1. interstitial B at the Σ3 (112)[1-10] symmetric tilt grain boundary in CsCl-type RuAl, most stable interstitial site, one solute atom per 0.87 nm²: r²SCAN (remark: not checked against measurements; the host has moments that may be an artifact) ΔE_seg (bulk interstitial reference in RuAl, negative = segregation favored) -1.34 eV
2. F interstitial at the coincidence-site-lattice interface between RuAl(110) and Ta-terminated TaN(0001) with the WC structure, areal solute density 1/1.51 nm⁻², commensurate 6:10 surface cells, θ = 24.7°, ε(TaN) = 1.6%, -0.5%: r²SCAN (remark: not checked against measurements; an idealized interface, with no sites tried inside the TaN) most negative segregation energy from an interstitial site in bulk RuAl (negative if segregation is favoured) -2.09 eV
3. interstitial carbon at the coincidence boundary between RuAl(110) and the N-terminated TiN(111) surface, areal solute density 1/1.64 nm⁻², commensurate 13:21 surface cells, θ = 11.3°, ε(TiN) = 1.7%, -1.2%: RPBE (remark: not checked against measurements; an idealized interface, with no sites tried inside the TiN) most negative segregation energy from an interstitial site in bulk RuAl (negative if segregation is favoured) -0.28 eV
4. interstitial B at the metastable form of the coincidence interface of RuAl(110) with O-terminated α-quartz SiO2(0001), areal solute density 1/1.26 nm⁻², commensurate 10:6 surface cells, θ = 0°, ε(SiO2) = 1.1%, -1%: RPBE (remark: not checked against measurements; an idealized interface, with no sites tried inside the SiO2; the partner has distorted; the clean interface may be only metastable; the host has moments that may be an artifact; the interface was relaxed in a higher electronic state) most negative segregation energy from an interstitial site in bulk RuAl (negative if segregation is favoured) -1.40 eV